Computed values

Calculations on V_Si in hafnon (hafnium(IV) silicate) with PBE0 (remark: v_Si(+2) can rearrange into a lower defect; the host may rearrange around v_Si(+2); v_Si(0) can rearrange into a lower defect; v_Si can rearrange into a lower defect) yield a (2+/0) transition level above the valence band of 0.68 eV.

Calculations on Cd_i in CdBeS2 (#33) with r2SCAN with HSE06 band edges yield a (-/2-) double acceptor level above the valence band of 3.36 eV and a (-/2-) double acceptor level below the conduction band of 0.24 eV.

Calculations on Si_B in Pb6B10O21 (#2) (crystallographic site 2i, (x, y, z) = (0.44, 0.57, 0.8)) with DD-RSH-CAM yield a (+/0) donor level above the valence band of 4.47 eV, a donor ionization energy (+/0) of 1.05 eV, an acceptor ionization energy (0/-) of 4.59 eV and a (0/-) acceptor level below the conduction band of 0.93 eV.

Calculations on V_O in Ca2Mg(PO4)2·2H2O (#2) (crystallographic site 2i, (x, y, z) = (0.07, 0.95, 0.28)) with hybrid DFT (HSE06) (remark: further charges may be stable) yield a (2+/0) transition level above the valence band of 2.84 eV and a (2+/0) transition level below the conduction band of 4.63 eV.